- La₃NiInS₇ (space group P6₃): r2SCAN (remark: not the ground state) computed width of the largest electronic gap close to EF 1.419 eV, computed energy gap between occupied and unoccupied states 1.419 eV